Simulation summary

| Formula | Space group | Method | Remark | Result |
|---|---|---|---|---|
| Ru4ZnGa5 | P4/mmm | r2SCAN meta-GGA | doubtful | shear modulus (Hill average) 78.25 GPa; Young's modulus (Hill average) 205.5 GPa; elastic constant C44 72.44 GPa; Poisson's ratio (Hill average) 0.313; longitudinal speed of sound in a polycrystal 5.395 km/s; transverse speed of sound in a polycrystal 2.813 km/s |
| double perovskite Ca2LaNbO6 | - | MACE-MPA-0 (machine-learned potential) | - | shear modulus (Hill average) 52.28 GPa; Young's modulus (Hill average) 137.2 GPa; Poisson's ratio (Hill average) 0.313; longitudinal speed of sound in a polycrystal 6.374 km/s; transverse speed of sound in a polycrystal 3.328 km/s; elastic Debye temperature 456.1 K |
| In4AlSb4As | #119 | MACE-MPA-0 (machine-learned potential) | - | shear modulus (Hill average) 19.20 GPa; Young's modulus (Hill average) 50.39 GPa; elastic constant C11 76.94 GPa; elastic constant C12 21.05 GPa; elastic constant C13 37.02 GPa; elastic constant C33 58.99 GPa |
| CsScCdCl6 | P312 | MACE-MPA-0 (machine-learned potential) | - | shear modulus (Hill average) 5.13 GPa; Young's modulus (Hill average) 13.48 GPa; elastic constant C11 24.62 GPa; elastic constant C12 11.22 GPa; elastic constant C13 7.33 GPa; elastic constant C33 13.62 GPa |